hexagonal tantalum nitride (P-62m), B trapped at a vacancy of Ta, minimum-energy site among the crystallographically distinct Ta positions by r²SCAN (remark: not checked against measurements; includes the vacancy's move to another kind of site) -> common logarithm of the vacancy content per matrix atom that puts half of the B in B–vacancy complexes at 100 °C -31.8, common logarithm of the vacancy content per matrix atom that puts half of the B in B–vacancy complexes at 400 °C -17.7, common logarithm of the vacancy content per matrix atom that puts half of the B in B–vacancy complexes at 800 °C -11.1
interstitial H in the GeO2/Ge(110) interface region, 0.9 Å into the amorphous GeO2 from interface 2, bonded to 1 O at charge +1, bonded to 1 O at charge -1, Fermi level at the VBM of Ge, against H2 molecules by HSE06 (remark: one site in one model; includes a wider rearrangement of the stack; the H stays a proton, with its electrons on the stack's own atoms; not checked against measurements) -> ΔEf, charge state -1 0.97 eV